Q: What does optB88-vdW//r2SCAN+rVV10 give for the reaction O-H* + HfCl4 → O-HfCl3* + HCl on monoclinic HfO2(001) after amination to coverages of 3.8 nm⁻² bridging NH2 and 3.8 nm⁻² bridging OH (supercell area of 1.06 nm²) (remark: not checked against measurements; the slab has a lower form)?
A: The reaction energy to the adsorbed products, relative to the separated reactants is -2.07 eV, the ΔE_rxn (separated reactants → separated products) is -1.52 eV and the by-product desorption energy is 0.56 eV.

Q: What does r2SCAN+rVV10 give for (ethylcyclopentadienyl)(pyrrolyl)ruthenium adsorbed on a full inhibitor layer of butanethiol (bound by BuSH → C4H9S* + ½ H2; 6.1 per nm²), less one molecule per cell, on clean copper (111) surface (supercell area of 1.48 nm²) (remark: not checked against measurements)?
A: The molecular ΔE_ads (negative for binding) is -0.62 eV.

Q: What does r2SCAN+rVV10 give for pentakis(dimethylamido)tantalum adsorbed on a full inhibitor layer of aniline (bound by aniline → C6H6N* + ½ H2; 2.7 per nm²) on clean tungsten (110) surface (supercell area of 1.48 nm²) (remark: not checked against measurements)?
A: The molecular ΔE_ads (negative for binding) is -1.03 eV.

Task: estimate the transition-state theory on rev-vdW-DF2//r2SCAN+rVV10 result for the reaction O-H* + Si(nPr)Cl3 → O-Si(nPr)Cl2* + HCl (Si(nPr)Cl3 = trichloro(propyl)silane) on amorphous Al2O3 with 7.2 OH/nm² (surface cell area 1.11 nm², p = 10 Pa) (remark: this method missed its lab check on sticking probabilities; a lower path may exist; an adduct forms first, over the path's highest saddle; one patch of a glass that a learned potential made; other bonds change too; the slab has a lower form).
Answer: log10 of the reaction probability at 250 °C -3.0

Q: What does transition-state theory on rev-vdW-DF2//r2SCAN+rVV10 give for the reaction [C4H7O2]* + Mo(CO)6 → [C4H7O2]Mo(CO)5* + CO at a full inhibitor layer of butanoic acid (bound by nPrCOOH → C4H7O2* + ½ H2; 5.6 per nm²) on clean TiN(100) surface (surface cell area 1.78 nm², p = 10 Pa) (remark: not checked against measurements; from a constrained structure, not a true saddle; with estimated vibrations)?
A: The log10 of the surface reaction rate constant relative to the adsorbed state, k in s⁻¹, T = 250 °C is -50.5.

Q: What does optB88-vdW//r2SCAN+rVV10 give for the reaction O-[C3H9Si]* + Mn(iPr-amd)2 → O-Mn(iPr-amd)* + [C3H9Si]iPr-amd (Mn(iPr-amd)2 = bis(N,N'-diisopropylacetamidinato)manganese) at a full inhibitor layer of (dimethylamino)trimethylsilane (bound by SiMe3(NMe2) + H* → SiC3H9* + C2H7N; 2.8 per nm²) on amorphous SiO2 with 4.1 OH/nm² (supercell area of 1.45 nm²) (remark: not checked against measurements; one patch of a glass that a learned potential made; the slab has a lower form)?
A: The reaction energy to the adsorbed products, relative to the separated reactants is 0.85 eV and the ΔE_rxn (separated reactants → separated products) is 0.56 eV.

Task: estimate the transition-state theory on rev-vdW-DF2//r2SCAN+rVV10 result for tricarbonyl(trimethylenemethane)ruthenium adsorbed on bare CoSi2(111), ending in a Si-Co-Si trilayer (1.10 nm² cell, gas at 10 Pa) (remark: not checked against measurements; a lower, reacted state exists; includes a rearrangement of the surface; the adsorbed molecule has a nearly broken bond).
Answer: common logarithm of the fraction of sites occupied by the intact molecule at equilibrium at 250 °C, disregarding reactions 0.0

Task: estimate the transition-state theory on r2SCAN+rVV10 result for the reaction Hf(NEtMe)4 → HfC9H24N3* + C3H8N* (Hf(NEtMe)4 = tetrakis(ethylmethylamido)hafnium) on NiSi(010) without adsorbates, in the Pnma convention that takes b as the shortest axis (surface cell area 2.26 nm², p = 10 Pa) (remark: this method missed its lab check on sticking probabilities; the slab has a lower form).
Answer: log10(net TOF / s⁻¹) at 150 °C, without competing reactions 4.1, log10(net TOF / s⁻¹) at 250 °C, without competing reactions 4.0, log10(net TOF / s⁻¹) at 350 °C, without competing reactions 3.9 and log10(net TOF / s⁻¹) at 450 °C, without competing reactions 3.6

Task: estimate the transition-state theory on optB88-vdW//r2SCAN+rVV10 result for the reaction HfCp2Me2 → C12H15Hf* + H* (by C-H scission; HfCp2Me2 = bis(cyclopentadienyl)dimethylhafnium) at a full inhibitor layer of acetylacetone (enol) (bound by Hacac → C5H7O2* + ½ H2; 2.5 per nm²), less one molecule per cell, on clean ruthenium (0001) surface (surface cell area 1.57 nm², p = 10 Pa) (remark: not checked against measurements; assumes that the H is carried off; with estimated vibrations).
Answer: log10(net TOF / s⁻¹) at 150 °C, without competing reactions 0.6, log10(net TOF / s⁻¹) at 250 °C, without competing reactions 0.0 and log10(net TOF / s⁻¹) at 350 °C, without competing reactions -0.6

Task: estimate the HSE06-D3(BJ)//r2SCAN+rVV10 result for the reaction O-H* + MoCl5 → O-MoCl4* + HCl on hydroxylated wurtzite ZnO(0001) (5.6 bridging OH/nm²) (supercell area of 1.08 nm²) (remark: r2SCAN+rVV10 missed its lab check on barriers; a higher saddle may lie on the way; the polar slab has an unscreened field; the saddle may be that of another motion).
Answer: transition-state energy relative to the separated reactants -3.53 eV

Task: estimate the optB88-vdW//r2SCAN+rVV10 result for the reaction Ru(dmbd)(CO)3 → C9H9O3Ru* + H* (by C-H scission, on the surface's metal atoms; Ru(dmbd)(CO)3 = tricarbonyl(2,3-dimethylbutadiene)ruthenium) on bare cubic TaN(100), distorted (supercell area of 1.54 nm²) (remark: not checked against measurements; a structure isn't fully relaxed; its electronic state is in doubt; other bonds change too; the ideal slab's distortion is peculiar to this cell).
Answer: reaction energy to the adsorbed products, relative to the separated reactants -2.85 eV

Q: What does r2SCAN+rVV10 give for MoCl5 adsorbed on a full inhibitor layer of butyltrihydroxysilane (bound by Si(nBu)(OH)3 + NH2* → SiC4H11O3* + NH3; 3.4 per nm²) on a-Si3N4 with 4.3 NH2/nm² and 4.3 NH/nm² (supercell area of 1.16 nm²) (remark: not checked against measurements; its electronic state is in doubt; one patch of a glass that a learned potential made; the slab has a lower form)?
A: The molecular ΔE_ads (negative for binding) is -0.59 eV.

Task: estimate the rev-vdW-DF2//r2SCAN+rVV10 result for the reaction Ru(C6H6)(chd·H)* + H2 → RuH(C6H6)* + chd·H2 on amorphous WO3 with 4.1 OH per nm² (a model of tungsten's native oxide), carrying the product of O-H* + Ru(C6H6)(chd) → O-Ru(C6H6)(chd·H)* (1.46 nm² cell) (remark: not checked against measurements; one patch of a glass that a learned potential made; other bonds change too; the gaseous product is hardly bound there).
Answer: reaction energy to the adsorbed products, relative to the separated reactants 0.25 eV

Task: estimate the transition-state theory on optB88-vdW//r2SCAN+rVV10 result for the reaction Ru(EtCp)2 → Ru(EtCp)* + EtCp* (Ru(EtCp)2 = bis(ethylcyclopentadienyl)ruthenium) at a full inhibitor layer of butanethiol (bound by BuSH → C4H9S* + ½ H2; 7.0 per nm²), less one molecule per cell, on clean rhodium (111) surface (surface cell area 0.99 nm², p = 10 Pa) (remark: not checked against measurements; a surface atom is drawn up, over an unknown barrier; from a constrained structure, not a true saddle; its electronic state is in doubt; r2SCAN+rVV10's magnetism here may be an artefact; the reference layer relaxed to a lower form; with estimated vibrations).
Answer: log10 of the surface reaction rate constant relative to the adsorbed state, k in s⁻¹, T = 250 °C -38.0

Q: What does transition-state theory on rev-vdW-DF2//r2SCAN+rVV10 give for the reaction Si-H* + SiH3Cl → Si-SiH3* + HCl on Si0.5Ge0.5(100)-(2×1), with one H on each dimer atom (1.22 nm² cell, gas at 10 Pa) (remark: this method missed its lab check on sticking probabilities; one random arrangement of the alloy; with estimated vibrations)?
A: The log10(net TOF / s⁻¹) at 150 °C, without competing reactions is -15.7, the log10(net TOF / s⁻¹) at 250 °C, without competing reactions is -12.4, the log10(net TOF / s⁻¹) at 350 °C, without competing reactions is -10.1 and the log10(net TOF / s⁻¹) at 450 °C, without competing reactions is -8.4.

Task: estimate the r2SCAN+rVV10 result for H2 adsorbed on amorphous MoO3 with 4.1 OH per nm² (a model of molybdenum's native oxide), carrying the product of O-H* + MoO2Br2 → O-MoO2Br* + HBr (1.46 nm² cell) (remark: one patch of a glass that a learned potential made; the precursor's own reaction is doubtful).
Answer: supercell dipole moment change due to adsorption, positive when the positive end points to the vacuum 0.00 e Å, ΔE_ZPE of adsorption 0.04 eV and harmonic adsorption entropy at 250 °C and 1 bar -59 J/(mol K)

Q: What does transition-state theory on rev-vdW-DF2//r2SCAN+rVV10 give for the reaction Ru(PhEt)(Et-chd) → Ru(PhEt)* + Et-chd* (Ru(PhEt)(Et-chd) = (1-ethyl-1,4-cyclohexadiene)(ethylbenzene)ruthenium) on bare Co(0001) (1.47 nm² cell, gas at 10 Pa) (remark: this method missed its lab check on sticking probabilities; from a constrained structure, not a true saddle; the adsorbed molecule has a nearly broken bond; with estimated vibrations)?
A: The Arrhenius activation energy of the reaction from the adsorbed state at 250 °C is 1.38 eV and the log10 of the surface reaction rate constant relative to the adsorbed state, k in s⁻¹, T = 250 °C is 1.4.

Q: What does transition-state theory on rev-vdW-DF2//r2SCAN+rVV10 give for the reaction Ru(C5H5)(C5H4)* + H2 → RuH(C5H4)* + CpH on wurtzite CoO(0001) with 5.7 bridging OH per nm² (a model of cobalt's native oxide), carrying the product of RuCp2 → C10H9Ru* + H* (by C-H scission, and then H2O leaves to the gas, taking the surface's OH with it) (surface cell area 1.40 nm², p = 10 Pa) (remark: not checked against measurements; the precursor's own reaction is doubtful; this method nearly closes the oxide's gap)?
A: The Arrhenius activation energy of the reaction from the adsorbed state at 250 °C is 1.86 eV, the log10 of the surface reaction rate constant relative to the adsorbed state, k in s⁻¹, T = 250 °C is -6.6, the E_a for desorption of the gaseous product (Arrhenius, 250 °C) is 0.67 eV, the decadic logarithm of the rate constant for release of the gaseous product from the surface in s⁻¹ at 250 °C is 11.4 and the log10 of the reaction probability at 250 °C is -21.6.

Task: estimate the optB88-vdW//r2SCAN+rVV10 result for dicarbonyl(methylcyclopentadienyl)(nitrosyl)molybdenum adsorbed on a full inhibitor layer of aniline (bound by aniline → C6H6N* + ½ H2; 2.6 per nm²), less one molecule per cell, on clean molybdenum (110) surface (supercell area of 1.54 nm²) (remark: not checked against measurements; the adsorbed molecule has taken so much charge that it has all but reacted).
Answer: molecular ΔE_ads (negative for binding) -5.60 eV

Task: estimate the transition-state theory on HSE06-D3(BJ)//r2SCAN+rVV10 result for the reaction O-H* + RuCp2 → O-Ru(C5H5)* + CpH (RuCp2 = bis(cyclopentadienyl)ruthenium) on amorphous Si2N2O substrate exposing 1.7 NH2, 3.4 OH and 3.4 NH sites per square nanometer (surface cell area 1.18 nm², p = 10 Pa) (remark: r2SCAN+rVV10 missed its lab check on sticking probabilities; its edge-sharing tetrahedra may be unusually reactive; one patch of a glass that a learned potential made; the product can fall back, so it assumes a further step that takes 1 s; the slab has a lower form).
Answer: log10(net TOF / s⁻¹) at 150 °C, without competing reactions -22.0, log10(net TOF / s⁻¹) at 250 °C, without competing reactions -16.8, log10(net TOF / s⁻¹) at 350 °C, without competing reactions -13.6 and log10(net TOF / s⁻¹) at 450 °C, without competing reactions -11.6

Q: What does transition-state theory on ωB97M-V//r2SCAN+rVV10 give for bis(acetylacetonato)dicarbonylruthenium adsorbed on H-capped silicon (100)-(2×1) surface, one H on each atom of the dimers (surface cell area 2.36 nm², p = 10 Pa) (remark: not checked against measurements)?
A: The common logarithm of the fraction of sites occupied by the intact molecule at equilibrium at 250 °C, disregarding reactions is -8.9.

Q: What does transition-state theory on r2SCAN+rVV10 (no better than guessing on published processes) give for the initial uptake of (1,3-cyclohexadiene)(p-cymene)ruthenium with no inhibitor on wurtzite CoO(0001) with 5.7 bridging OH per nm² (a model of cobalt's native oxide) versus amorphous SiO2 with 4.1 OH per nm² (p_precursor = 10 Pa) (remark: this method missed its lab check on sticking probabilities; first steps on ideal surfaces, not a film's selectivity; one patch of a glass that a learned potential made; the limits are for a further step that takes 1 s or no time; the slab has a lower form; this approach missed its lab check on selectivity; uptake on SiO2 may be too low; uptake on oxidised Co is rough)?
A: The lower limit of log10 of the uptake rate on oxidized Co over that on SiO2 at 150 °C is -8.3, the lower limit of log10 of the uptake rate on oxidized Co over that on SiO2 at 250 °C is -5.9, the lower limit of log10 of the uptake rate on oxidized Co over that on SiO2 at 350 °C is -4.3, the upper limit of the base-10 logarithm of the uptake rate on oxidised cobalt relative to SiO2 at 150 °C is -0.1, the upper limit of the base-10 logarithm of the uptake rate on oxidised cobalt relative to SiO2 at 250 °C is 2.5 and the upper limit of the base-10 logarithm of the uptake rate on oxidised cobalt relative to SiO2 at 350 °C is 3.9.

Q: What does r2SCAN+rVV10 give for the reaction Ru(acac)3 → Ru(acac)2* + acac* (Ru(acac)3 = tris(acetylacetonato)ruthenium) on clean platinum (111) surface (supercell area of 1.67 nm²) (remark: this method missed its lab check on barriers; a higher saddle may lie on the way; its electronic state is in doubt; the saddle may be that of another motion)?
A: The transition-state energy relative to the separated reactants is -2.15 eV.

Q: What does rev-vdW-DF2//r2SCAN+rVV10 give for the reaction Ru(EtCp)2 → Ru(EtCp)* + EtCp* (Ru(EtCp)2 = bis(ethylcyclopentadienyl)ruthenium) at a full inhibitor layer of aniline (bound by aniline → aniline*; 1.3 per nm²) on bare Ir(111) (1.59 nm² cell) (remark: not checked against measurements; from a constrained structure, not a true saddle; the top may be a constrained point on the way into the layer)?
A: The transition-state energy relative to the separated reactants is -0.29 eV and the ΔE_TS, inhibited minus uninhibited surface, each at its best site is 1.63 eV.